First-principles data

We ran r2SCAN+rVV10 on the reaction O-H* + HfCpCl3 → O-HfCl3* + CpH (HfCpCl3 = trichloro(cyclopentadienyl)hafnium) at a full inhibitor layer of acetic acid (bound by AcOH + OH* → C2H3O2* + H2O; 3.4 per nm²), less one molecule per cell, on amorphous SiO2 surface bearing 4.1 OH groups per nm² (1.45 nm² cell) (remark: one patch of a glass that a learned potential made; the slab has a lower form) and found that its reacting H···C separation at the transition state is 1.39 Å, its reacting Hf···O separation at the transition state is 2.14 Å, its reacting O···H separation at the transition state is 1.26 Å, its shortest of 5 reacting Hf–C distances in the TS geometry is 2.55 Å and its largest of 5 reacting Hf–C interatomic distances at the saddle point is 3.58 Å.